| Crystal | Space group | Theory | Result | experiment |
|---|---|---|---|---|
| Pb2SnO4 | P42/mbc | a calculation of effective masses (r2SCAN on HSE06's structure, without spin-orbit coupling) | conduction-band density of states effective mass 0.34 m0; hole density-of-states effective mass 4.32 m0; average hole effective mass 2.17 m0; minimum interband spacing to the next-higher band over near-edge electron states 0.19 eV; electron effective mass in the lightest direction 0.35 m0; effective electron mass m$_{n}$* in the direction of largest mass 0.36 m0 | - |
| TlIn2(BO3)3 | P-3c1 | r2SCAN+rVV10 | conduction-band density of states effective mass 0.55 m0; hole density-of-states effective mass 6.13 m0; minimum interband spacing to the next-higher band over near-edge electron states 0.15 eV; electron effective mass in the lightest direction 0.42 m0; effective electron mass m$_{n}$* in the direction of largest mass 1.02 m0; energy separation between the CBM and the opposite-spin conduction band edge 0.00 eV | - |
| silicon carbide (SiC) | P6$_{3}$ | a calculation of effective masses (r2SCAN on HSE06's structure, without spin-orbit coupling) | conduction-band density of states effective mass 0.61 m0; hole density-of-states effective mass 1.46 m0; average hole effective mass 1.10 m0; minimum interband spacing to the next-higher band over near-edge electron states 0.32 eV; electron effective mass in the lightest direction 0.28 m0; effective electron mass m$_{n}$* in the direction of largest mass 0.47 m0 | SiC (4H, P63mc): hole mass 1 m_e (density-of-states); SiC (alpha, wurtzite, P63mc): electron mass 0.6 m_e (300 K) |
| boron nitride (BN) | R3m | r2SCAN+rVV10, without spin-orbit coupling, at 300 K | conduction-band density of states effective mass 1.16 m0; hole density-of-states effective mass 1.56 m0 | - |
| GaVI2Cl | Cmcm | r2SCAN+rVV10 | conduction-band density of states effective mass 2.51 m0; hole density-of-states effective mass 1.46 m0; minimum interband spacing to the next-higher band over near-edge electron states 0.07 eV; electron effective mass in the lightest direction 1.57 m0; effective electron mass m$_{n}$* in the direction of largest mass 2.47 m0; energy separation between the CBM and the opposite-spin conduction band edge 0.50 eV | - |
| GeSi$_{2}$O$_{6}$ | P4$_{2}$/mnm | r2SCAN+rVV10 | conduction-band density of states effective mass 0.43 m0; hole density-of-states effective mass 1.31 m0; minimum interband spacing to the next-higher band over near-edge electron states 0.91 eV; electron effective mass in the lightest direction 0.39 m0; effective electron mass m$_{n}$* in the direction of largest mass 0.47 m0; energy separation between the CBM and the opposite-spin conduction band edge 0.00 eV | - |
| cristobalite-type BAsO4 | I-4 | r2SCAN+rVV10 | conduction-band density of states effective mass 0.63 m0; hole density-of-states effective mass 8.68 m0; minimum interband spacing to the next-higher band over near-edge electron states 2.93 eV; electron effective mass in the lightest direction 0.60 m0; effective electron mass m$_{n}$* in the direction of largest mass 0.68 m0; energy separation between the CBM and the opposite-spin conduction band edge 0.00 eV | - |
| BiGaO3 | Cmc21 | DFT-r2SCAN | conduction-band density of states effective mass 1.91 m0; hole density-of-states effective mass 4.07 m0; minimum interband spacing to the next-higher band over near-edge electron states 0.00 eV; electron effective mass in the lightest direction 0.70 m0; effective electron mass m$_{n}$* in the direction of largest mass 1.82 m0; energy separation between the CBM and the opposite-spin conduction band edge 0.00 eV | - |
| Li$_{3}$Cu$_{2}$Al$_{5}$S$_{10}$ | I-42d | DFT-r2SCAN | conduction-band density of states effective mass 0.44 m0; hole density-of-states effective mass 8.56 m0; minimum interband spacing to the next-higher band over near-edge electron states 0.00 eV; electron effective mass in the lightest direction 0.37 m0; effective electron mass m$_{n}$* in the direction of largest mass 0.64 m0; energy separation between the CBM and the opposite-spin conduction band edge 0.00 eV | - |
| MgZnO2 | P4/mmm | DFT-r2SCAN | conduction-band density of states effective mass 0.27 m0; hole density-of-states effective mass 2.70 m0; electron effective mass in the lightest direction 0.27 m0; effective electron mass m$_{n}$* in the direction of largest mass 0.27 m0; energy separation between the CBM and the opposite-spin conduction band edge 0.00 eV; smallest energy separation to the next band among states near the valence band maximum 0.08 eV | - |
| BeGaSiN$_{3}$ | Cc | a calculation of effective masses (r2SCAN on HSE06's structure, without spin-orbit coupling) | conduction-band density of states effective mass 0.39 m0; hole density-of-states effective mass 2.83 m0; average hole effective mass 1.79 m0; minimum interband spacing to the next-higher band over near-edge electron states 0.77 eV; electron effective mass in the lightest direction 0.37 m0; effective electron mass m$_{n}$* in the direction of largest mass 0.43 m0 | - |
| LuCuO$_{2}$ | R-3m | DFT-r2SCAN | conduction-band density of states effective mass 0.71 m0; hole density-of-states effective mass 14.41 m0; average hole effective mass (r2SCAN) 2.65 m0; minimum interband spacing to the next-higher band over near-edge electron states 2.87 eV; electron effective mass in the lightest direction 0.48 m0; effective electron mass m$_{n}$* in the direction of largest mass 0.91 m0 | - |